DFT results

r²SCAN shifted to the HSE06 gap gives Cu3Zn3As4O16 (P21/c) a threshold energy for direct absorption of 1 per micrometer of 3.92 eV, a calculated offset of the absorption onset above the band gap of 0.03 eV, a threshold energy for direct absorption of 10 per micrometer of 4.16 eV, a coefficient of direct absorption for 589 nm light of 0.00 per μm and an ideal solar cell efficiency for a 0.5 μm thick absorber with direct absorption only of 0.1 %.